Computed values

LAK predicts that interstitial oxygen in an a-HfO2 stack contacted on both sides by TiN(001) electrodes (N = 8.6×10¹³ cm⁻², 1.7 Å from the electrode's outermost plane at interface 1) (remark: one site in one model; the defect moves or rebonds away from this site) has a number of Bader electrons that the electrode gains from the defect of -0.97 and a Bader charge of the O atom of -1.30 e.
r2SCAN predicts that H_i in a stack of amorphous Al2O3 between Mo(110) electrodes at 6.2 excess O per square nanometre (N = 8.9×10¹³ cm⁻², 1.1 Å from the electrode's outermost plane at interface 1) (remark: one site in one model) has a number of Bader electrons that the electrode gains from the defect of -0.45, a length of the H atom's shortest bond, to Mo of 1.89 Å and a Bader charge of the H atom of -0.50 e.
HSE06 predicts that C substituting for O in amorphous HfO2 sandwiched between Ru(0001) electrodes (d = 1.3 Å from the electrode's outermost plane, interface 1, 3 Hf + 1 Ru coordination, 10.5×10¹³ cm^-2) (remark: one site in one model; the defect moves or rebonds away from this site; includes another atom's leaving its site; run without spin) has a number of Bader electrons that the electrode gains from the defect of 0.02 and a Bader charge of the C atom of -1.11 e.
PBEsol gives La on Hf's site in a stack of amorphous HfO2 and amorphous SiO2 between TiN(001) electrodes with 1.7 more O per nm² (interface 1 (with the amorphous HfO2), 2.9 Å from the electrode's outermost plane, site with 1 N + 6 O neighbours, 8.6×10¹³ per cm²) (remark: one site in one model) a number of Bader electrons that the electrode gains from the defect of -0.45 and a Bader charge of the La atom of 2.00 e.
r2SCAN gives F_O in orthorhombic Hf0.5Zr0.5O2 between TiN(111) electrodes with 5.6 extra O per nm² (d = 1.3 Å from the electrode's outermost plane, interface 2, 3 Ti + 1 Zr coordination, 6.3×10¹³ cm^-2) (remark: one site in one model) a number of Bader electrons that the electrode gains from the defect of 0.46, a length of the F atom's shortest bond, to Zr of 2.24 Å and a Bader charge of the F atom of -0.86 e.
r2SCAN gives interstitial O in a stack of orthorhombic Hf0.5Zr0.5O2 between W(001) electrodes with 6.0 more O per nm² (N = 7.5×10¹³ cm⁻², 1.9 Å from the electrode's outermost plane at interface 1) (remark: one site in one model; the defect moves or rebonds away from this site) a number of Bader electrons that the electrode gains from the defect of -1.02, a length of the O atom's shortest bond, to Zr of 2.04 Å and a Bader charge of the O atom of -1.28 e.
HSE06 predicts that the F_O substitution in the Mo(110)/amorphous SiO2/Mo(110) sandwich containing 1.8 extra O per nm² (in a-SiO2, 4.6 Å from the outermost atomic plane of the electrode at interface 1, coordinated by 2 Si, 8.9×10¹³ cm⁻²) (remark: one site in one model; includes another atom's leaving its site) has a number of Bader electrons that the electrode gains from the defect of -0.72, a length of the F atom's shortest bond, to Si of 1.56 Å and a Bader charge of the F atom of -0.86 e.
PBEsol gives Ta on Hf's site in a stack of monoclinic HfO2(001) between TaC(001) electrodes (3.3 Å from the electrode's outer plane at interface 1, in the monoclinic HfO2, at a site bonded to 1 C + 5 O, 7.5×10¹³ per cm²) (remark: one site in one model; the defect moves or rebonds away from this site; includes another atom's leaving its site) a number of Bader electrons that the electrode gains from the defect of 0.70 and a Bader charge of the Ta atom of 2.50 e.
HSE06 predicts that O_i in a TiN(001)/a-ZrO2/TiN(001) stack with 5.2 extra O atoms/nm² (N = 8.6×10¹³ cm⁻², 1.7 Å from the electrode's outermost plane at interface 2) (remark: one site in one model) has a number of Bader electrons that the electrode gains from the defect of -1.02 and a Bader charge of the O atom of -1.21 e.
LAK gives La substituting for Si in a stack of amorphous SiO2 sandwiched between TiN(001) electrodes, with 1.7 nm⁻² of excess O (in a-SiO2, 9.8 Å from the outermost atomic plane of the electrode at interface 2, coordinated by 4 O, 8.6×10¹³ cm⁻²) (remark: one site in one model; includes another atom's leaving its site) a number of Bader electrons that the electrode gains from the defect of -0.47 and a Bader charge of the La atom of 2.21 e.
LAK gives an O vacancy in an m-HfO2(010) stack contacted on both sides by Pt(111) electrodes (d = 2.1 Å from the electrode's outermost plane, interface 1, 2 Hf + 1 Pt coordination, 9.4×10¹³ cm^-2) (remark: one site in one model; run without spin) a number of Bader electrons that the electrode gains from the defect of 0.93.
r2SCAN predicts that Cl_O in W(110)/m-HfO2(010)/W(110) (O excess of 5.6 nm⁻²) (d = 2.1 Å from the electrode's outermost plane, interface 1, 2 Hf + 2 W coordination, 9.4×10¹³ cm^-2) (remark: one site in one model; the defect moves or rebonds away from this site; includes another atom's leaving its site) has a number of Bader electrons that the electrode gains from the defect of 0.52, a length of the Cl atom's shortest bond, to W of 2.57 Å and a Bader charge of the Cl atom of -0.75 e.